When H2 adsorbed on β-Si3N4(0001) with 6.0 OH and 6.0 NH per nm², carrying the product of O-H* + MoO2(acac)2 → O-MoO2(acac)* + Hacac (1.50 nm² cell) is calculated with optB88-vdW//r2SCAN+rVV10 (remark: not checked against measurements; the slab has a lower form), the molecular E_ads, negative for exothermic adsorption is -0.05 eV.
We ran rev-vdW-DF2//r2SCAN+rVV10 on benzenethiol adsorbed on clean W(110) surface (1.13 nm² cell) (remark: this method missed its lab check on desorption) and found that its molecular E_ads, negative for exothermic adsorption is -3.34 eV.
We ran optB88-vdW//r2SCAN+rVV10 on tricarbonyl(trimethylenemethane)ruthenium adsorbed on a full inhibitor layer of benzotriazole (bound by benzotriazole → C6H4N3* + ½ H2; 4.7 per nm²) on bare Cu(111) (1.48 nm² cell) (remark: not checked against measurements) and found that its molecular E_ads, negative for exothermic adsorption is -0.56 eV.
We ran rev-vdW-DF2//r2SCAN+rVV10 on octylphosphonic acid adsorbed on amorphous SiO2 with 4.1 OH per nm² (2.90 nm² cell) (remark: not checked against measurements; one patch of a glass that a learned potential made; the slab has a lower form) and found that its molecular E_ads, negative for exothermic adsorption is -1.69 eV.